DFT results

## Ge5 Te6 (space group R$\bar{3}$m, No. 166), -1% biaxial strain in the (0001) plane
rev-vdW-DF2 results
V/N: 27.1 A^3/atom

## Ag4Ni5 (space group I4/mmm)
DFT-r2SCAN results
formation energy from the elements: 0.12 eV atom⁻¹

## Pu1 Tl3 (space group Pm$\bar{3}$m, No. 221), +3% biaxial strain in the (111) plane
CHGNet 0.3.0 (machine-learned potential) results
strain energy E$_{s}$: 2.761 meV/atom
average in-plane stress (tensile positive): 0.588 GPa

## Cu5 Mn4 Ni1 (space group P3m1, No. 156)
DFT-PBEsol results
remark: not the ground state; doubtful
magnetic moment: 0.15 μ_B/atom